DFT results

ScGa2AlN4 (space group P-42m) (at 12 GPa) was studied in GGA-PBEsol, where its change in cell volume equals -5.824 %.